First-principles data

amorphous InGaZnO4 with a low mass density of 5.24 g cm⁻³, O atom (bonded to 2 Ga and 1 Zn; 2.82 Å from the defect) at an O vacancy (charge +2; the missing O was bonded to 2 Ga and 1 Zn; nearest metals Ga at 2.2 Å, Zn at 2.3 Å, Ga at 2.6 Å, Zn at 3.0 Å and Ga at 3.3 Å) by r2SCAN (remark: not checked against measurements; a learned potential made the glass; the structure isn't a minimum in HSE06; includes a lasting rearrangement of the glass; without the cell's charged background, about 0.2 eV higher per unit of positive charge; with the core hole its sign may differ) -> initial-state ΔBE(O 1s) vs. the O mean in the defect-free film 0.08 eV, initial-state chemical shift of the O 1s XPS binding energy from the same atom's defect-free value -0.27 eV